DFT results

At the r2SCAN level, Be2ZnP2 [#164] shows a lowest principal value of ρe-ph at 300 K from the r2SCAN functional of 67.54 μΩ cm, a resistivity anisotropy ρ_max/ρ_min (r2SCAN) of 1.22, a Ziman resistivity ρe-ph at T = 77 K (r²SCAN) of 8.83 μΩ cm, a temperature coefficient of the phonon-limited resistivity at 300 K of 0.41 % per K, a Drude momentum relaxation time at T = 300 K calculated with r²SCAN of 11.1 fs and a plasma energy ħω_p (r2SCAN) of 2.48 eV.